DFT results

Mg12In3Bi in P4/mmm, neutral interstitial C (C_i), pure-element reservoirs, 32-atom supercell / GGA-PBEsol (remark: doubtful) / formation energy: 0.63 eV
Pt3In in C2/m, neutral interstitial N (N_i), 32-atom supercell, Pt-rich conditions / HSE (remark: doubtful: it includes the strain energy of another functional's geometry) / formation energy: 3.13 eV